Calculations on AgCu$_{5}$P [P4/mmm] with DFT (LDA) yield a density of states within about 0.2 eV of the Fermi level of 0.326 states/eV per atom.

With optB88-vdW, we obtain for Nb$_{4}$AgAlC$_{2}$ [P$\bar{6}$m2] a density of states within about 0.2 eV of the Fermi level of 0.477 states/eV per atom.

Calculations on CdLaPd$_{2}$ [R$\bar{3}$m] with vdW-DF-cx yield a density of states within about 0.2 eV of the Fermi level of 0.514 states/eV per atom and a mean Fermi velocity of 5.094 10⁵ m/s.

Calculations on KCu$_{4}$S$_{3}$ [P4/mmm] with MS-PBEl yield a density of states within about 0.2 eV of the Fermi level of 0.497 states/eV per atom.

With DFT-PBEsol, we obtain for Ta3Rh5 [Cmmm] (-2.4% biaxial strain in the (010) plane) a density of states within about 0.2 eV of the Fermi level of 0.810 states/eV per atom, an energy relative to the unstrained cell of 22.98 meV/atom and a mean in-plane stress, positive in tension of -10.46 GPa.

Calculations on AlAsS$_{2}$ [P2/c] (under 1.5 GPa pressure) with DFT-PBEsol yield a density of states within about 0.2 eV of the Fermi level of 0.156 states/eV per atom.

Calculations on Ni$_{6}$In$_{2}$SnSb [P$\bar{6}$m2] with SCAN yield a density of states within about 0.2 eV of the Fermi level of 0.578 states/eV per atom.

Calculations on Sn$_{2}$GePb [P$\bar{6}$m2] (+0.8% (10$\bar{1}$0) biaxial strain) with DFT-r2SCAN yield a density of states within about 0.2 eV of the Fermi level of 0.143 states/eV per atom, an energy relative to the unstrained cell of 0.889 meV/atom and a mean in-plane stress, positive in tension of 0.614 GPa.

Calculations on Ir$_{2}$Rh$_{3}$Ag [P3m1] (uniaxial [0001] strain of -0.75%) with DFT-PBEsol yield a density of states within about 0.2 eV of the Fermi level of 1.217 states/eV per atom, an energy relative to the unstrained cell of 0.812 meV/atom and a uniaxial stress, positive in tension of -2.478 GPa.

Calculations on TiCoAl [P-62m] with WC yield a density of states within about 0.2 eV of the Fermi level of 0.502 states/eV per atom, a spin polarisation near the Fermi level of 12.87 % and a largest spin moment on one atom of 0.158 μB.

Calculations on TaCuSi [P6$_{3}$/mmc] with DFT-r2SCAN yield a density of states within about 0.2 eV of the Fermi level of 0.281 states/eV per atom, a shear modulus (Hill average) of 103.0 GPa, a Young's modulus (Hill average) of 264.2 GPa, an elastic constant C11 of 353.3 GPa, an elastic constant C12 of 158.4 GPa and an elastic constant C13 of 143.4 GPa.

With revTPSS, we obtain for ZrTi$_{2}$VC$_{4}$ [C2/m] (-1.2% (001) biaxial strain) (remark: doubtful: the average over energy may be far from the value at the Fermi level itself, and can even change the other way) a density of states within about 0.2 eV of the Fermi level of 0.283 states/eV per atom.